1. bilayer of BiTeCl (Te-Bi-Cl from the bottom) on BiTeCl (Cl-Bi-Te from the bottom) in AcB AcB stacking, stacking listed bottom to top, anions in uppercase: optB86b-vdW (remark: not checked against measurements; sensitive to the choice of valence shells) energy of this stacking minus that of AcB CbA stacking -16.28 meV per unit cell, vertical separation between the closest atomic planes of neighboring layers 3.091 Å